Simulation summary

MoCoGa in F-43m, cubic by hybrid DFT (HSE06) → me* 0.05 m0